HSE06 hybrid DFT predicts that Pb1 Yb1 (110) (P4/mmm, No. 123) (5.0 Å thin film) has a work function of 2.81 eV. PET-OMat-S (machine-learned potential) gives ordered AlAs₀.₅Sb₀.₅ (R3̄m, No. 166) a formation energy of -0.07 eV/atom. r2SCAN meta-GGA predicts that W-site Hf in ditungsten boride (I4/mcm, No. 140) (1/16 substitution) has a lattice constant a of 5.584 Å, a lattice constant c of 4.783 Å, a mean distance from the doped site to its 15 nearest neighbours of 2.801 Å and a change in volume per atom of 1.335 %. GGA-PBEsol predicts that GdIn (R-3m) has a spin polarisation near the Fermi level of -62.94 % and a largest spin moment on one atom of 7.040 μB. HSE06 hybrid DFT predicts that O-site H (next to 1 In and 2 Ta) in wolframite indium tantalate (doped with 6.25% hydrogen) has a calculated widest gap near the Fermi level of 4.554 eV and a calculated gap between filled and empty levels of 0.000 eV. GGA-PBEsol gives Ag1 Y5 (P4/mmm, No. 123) a volume of 28.4 Å³/atom. GGA-PBEsol predicts that Fe1 La3 Mn1 O14 Sb3 (R3̄m, No. 166) has a volume of 13.2 Å³/atom. r2SCAN meta-GGA predicts that Ag1 Cu1 In2 Se4 (100) (I4̄2m, No. 121) (5.9 Å thin film) has a surface energy of 0.79 J/m2. AM05 predicts that Al6 Nb3 Pt2 W1 (R3m, No. 160) has a density of states within about 0.4 eV of the Fermi level of 0.412 states/eV per atom. PET-OMat-S+D3(BJ) (machine-learned potential) predicts that a neutral missing Rb atom (next to 1 Au and 5 Br) in Au1 Br3 Rb4 (Cmmm, No. 65) (supercell size: 32 atoms, reference: pure elements) has a formation energy of 2.69 eV. DFT-LDA predicts that the (11-20) surface of In5P4As (R-3m) (3.9 Å film) has a density of states within about 0.2 eV of the Fermi level of 0.292 states/eV per atom. GGA-PBEsol gives Pd1 Ti1 Zr1 (001) (P4/nmm, No. 129) (10.5 Å thin film) a calculated band gap of 0.00 eV. r2SCAN+rVV10 predicts that La2Ni2O5 (C2/c) has a largest spin moment on one atom of 1.591 μB. GGA-PBEsol predicts that Te-site Se (12-fold site) in Pd20 Te7 (R3̄, No. 148) (1/14 substitution) has a substitution energy of 0.69 eV. HSE06 hybrid DFT predicts that C4 Li1 N4 Na3 (Pm, No. 6) has a calculated band gap of 7.33 eV. HSE06 hybrid DFT gives a neutral missing F atom (4-fold site) in F6 Fr3 Lu1 (I4/m, No. 87) (supercell size: 30 atoms, reference: pure elements) (remark: doubtful: it includes the strain energy of another functional's geometry) a formation energy of 6.36 eV. r2SCAN meta-GGA gives Ga-site Si (site 2 of 3) in Fe6 Ga6 Sc1 (C2/m, No. 12) (1/12 substitution) a substitution energy of -0.08 eV. GGA-PBEsol predicts that Eu1 O6 Ta2 (P4/mmm, No. 123) has a lattice constant a of 3.926 Å and a lattice constant c of 7.926 Å. GGA-PBEsol gives cotunnite-type manganese(II) fluoride (remark: not the ground state) a formation energy of -2.16 eV/atom. Experiment gives MnF2 (P42/mnm) a formation enthalpy of -190 kcal/mol (298 K). rVV10 gives a neutral Cl-on-Ge antisite defect in Cl4 Ge1 Mn1 (C2/m, No. 12) (36 atoms/cell) (remark: doubtful: the cell isn't fully relaxed) a net spin moment of the cell of 27 μB and a largest spin moment on one atom of 4.441 μB. EAM (force field) predicts that the (100) surface of W3Mo (I4/mmm) (11.1 Å film) has a surface energy of 2.46 J/m2. PET-OMat-S (machine-learned potential) gives Mn2 Sb1 Ti1 (Fm3̄m, No. 225) a formation energy of -0.24 eV/atom. r2SCAN meta-GGA predicts that Al2 Ga3 In1 Rb4 (Cm, No. 8) has a formation energy of -0.16 eV/atom. r2SCAN meta-GGA gives Sb substituting for Cu (6-fold site) in Ti3Cu3O (Fd-3m) (1 in 12) a density of states within about 0.4 eV of the Fermi level of 0.842 states/eV per atom.